Calculated properties

pristine p(2×2)-reconstructed Si(100) with buckled dimers, surface Si atom (bonded to 3 Si, and to Pt of the adsorbate; 0.2 Å below the adsorbate-free surface's top heavy atom) beside reacted Pt(MeCp)Me3 (split into C8H13Pt (on Si) and CH3 (on Si)), coverage 0.85 per nm²
functional: HSE06 ΔSCF on r²SCAN+rVV10 geometries
remark: its lab check passed, but had no case like this; other products may be lower
core-level Si 2p3/2 binding energy (from the vacuum level of the adsorbate-free surface, calibrated to one measured line): 103.77 eV
core-level Si 2p3/2 binding-energy shift (relative to the substrate's own line): -0.52 eV

clean NiSi(010) slab (Miller indices referred to the Pnma cell with b shortest), surface Si atom (bonded to 4 Ni and Si, and to Pt of the adsorbate; 0.2 Å above the adsorbate-free surface's top heavy atom) beside intact adsorbed Pt(MeCp)Me3, coverage 0.89 per nm²
functional: PBEsol ΔSCF on r²SCAN+rVV10 geometries
remark: its lab check passed, but had no case like this; the thin slab distorts; the surface is metastable, as it has a lower form; partly dissociated, with a bond stretched by over 18%; at best metastable, as a reacted form is lower
core-level Si 2p3/2 binding energy (from the Fermi level, calibrated to one measured line): 99.10 eV
core-level Si 2p3/2 binding-energy shift (relative to the substrate's own line): -0.67 eV

CH3-terminated amorphous SiO2 (4.1 Si-CH3 nm⁻²), surface Si atom (bonded to 2 O and C, and to C of the adsorbate; 1.8 Å below the adsorbate-free surface's top heavy atom) beside reacted GaMe3 (split into C2H6Ga (on O) and CH3 (on Si)), coverage 0.69 per nm²
functional: HSE06 ΔSCF on r²SCAN+rVV10 geometries
remark: its lab check passed, but had no case like this; one small patch, and a learned potential made the glass; other products may be lower
core-level Si 2p3/2 binding energy (from the vacuum level of the adsorbate-free surface, calibrated to one measured line): 106.85 eV
core-level Si 2p3/2 binding-energy shift (relative to the substrate's own line): -1.26 eV

clean Si-Co-Si trilayer-terminated CoSi2(111), surface Si atom (bonded to 3 Co and 3 Si, and to F of the adsorbate; 0.1 Å below the adsorbate-free surface's top heavy atom; one of 2 alike) beside reacted XeF2 (split into Xe (with no bond to the surface) and 2 × F (on Si)), coverage 0.91 per nm²
functional: PBEsol ΔSCF on r²SCAN+rVV10 geometries
remark: its lab check passed, but had no case like this; other products may be lower
core-level Si 2p3/2 binding energy (from the Fermi level, calibrated to one measured line): 99.91 eV
core-level Si 2p3/2 binding-energy shift (relative to the substrate's own line): 0.33 eV

bare β-Si3N4(0001), surface Si atom (bonded to 3 N, and to C of the adsorbate; 0.2 Å below the adsorbate-free surface's top heavy atom; one of 3 alike) beside reacted InMe3 (split into In (on N) and 3 × CH3 (on Si)), coverage 0.67 per nm²
functional: r²SCAN ΔSCF on r²SCAN+rVV10 geometries
remark: its lab check passed, but had no case like this; the surface is metastable, as it has a lower form; other products may be lower
core-level Si 2p3/2 binding energy (from the vacuum level of the adsorbate-free surface, calibrated to one measured line): 106.89 eV
core-level Si 2p3/2 binding-energy shift (relative to the substrate's own line): 0.08 eV
initial-state part of the Si 2p3/2 shift (relative to the substrate's own line): 0.05 eV
final-state (screening) part of the Si 2p3/2 shift (relative to the substrate's own line): 0.03 eV

clean (001)-oriented C54 TiSi2 surface, surface Si atom (bonded to H, 3 Ti and 2 Si; 0.1 Å above the adsorbate-free surface's top heavy atom) beside reacted HCl (split into Cl (on Ti) and H (on Si and Ti)), coverage 0.64 per nm²
functional: RPBE ΔSCF on r²SCAN+rVV10 geometries
remark: its lab check passed, but had no case like this; the thin slab distorts; the surface is metastable, as it has a lower form; includes a rearrangement of the slab; other products may be lower
core-level Si 2p3/2 binding energy (from the Fermi level, calibrated to one measured line): 99.48 eV
core-level Si 2p3/2 binding-energy shift (relative to the substrate's own line): 0.40 eV

bare Ru(0001) surface, Si atom (in Cl2Si; bonded to 2 Cl, and to 3 Ru of the surface) of reacted SiHCl3 (split into Cl2Si (on Ru), H (on Ru) and Cl (on Ru)), coverage 0.99 per nm²
functional: PBEsol ΔSCF on r²SCAN+rVV10 geometries
remark: its lab check passed, but had no case like this; other products may be lower
core-level Si 2p3/2 binding energy (from the Fermi level, calibrated to one measured line): 100.22 eV